Simulation summary

LAK predicts that Ni3Pt (#65) has a DOS within ~0.2 eV of EF of 0.546 states/eV per atom, an average Fermi velocity of 4.357 10⁵ m/s, a spin polarisation near the Fermi level of -45.48 % and a maximum local spin moment of 0.978 Bohr magnetons.